First-principles data

Mg at the [001] Σ13 (510) symmetric tilt grain boundary in bcc Mo, 1 solute atom per 0.76 nm² | DFT (r2SCAN) (remark: only its sign was checked against measurements) | ΔW_sep per solute atom (Rice-Wang), solute at the most stable site of either fracture surface, negative for embrittlement -1.50 eV | change in work of separation per unit area (solute at its most stable site on either fracture surface) -0.32 J m-2
B atom at the [1-100]-axis symmetric tilt grain boundary on the (11-24) plane of hcp Ru, 1 solute atom per 0.65 nm² | RPBE (remark: only its sign in r2SCAN was checked against measurements) | ΔW_sep per solute atom (Rice-Wang), solute at the most stable site of either fracture surface, negative for embrittlement 0.41 eV
Mo segregated at the Σ9 (221)[1-10] symmetric tilt grain boundary in fcc Cu, 1 solute atom per 0.77 nm² | RPBE (remark: only its sign in r2SCAN was checked against measurements) | free-surface minus interface segregation energy per solute atom (Rice-Wang, negative = embrittling), with the solute at its as-cleaved surface site 0.58 eV
Ag substituting for Al at the Σ5 (310)[001] symmetric tilt grain boundary in CsCl-type NiAl, one solute atom per 0.78 nm² | RPBE (remark: not checked against measurements) | ΔW_sep per solute atom (Rice-Wang), solute at the most stable site of either fracture surface, negative for embrittlement -0.61 eV
S_Cu substitutional defect at the (101) symmetric [010]-tilt grain boundary in θ-CuAl2, 1 solute atom per 0.92 nm² | RPBE (remark: not checked against measurements; a lower structure of the clean boundary exists) | ΔW_sep per solute atom (Rice-Wang), solute at the most stable site of either fracture surface, negative for embrittlement -1.69 eV
W at the Σ11 (113)[1-10] symmetric tilt grain boundary of fcc Rh, 1 solute atom per 0.84 nm² | RPBE (remark: only its sign in r2SCAN was checked against measurements) | ΔW_sep per solute atom (Rice-Wang), solute at the most stable site of either fracture surface, negative for embrittlement -0.08 eV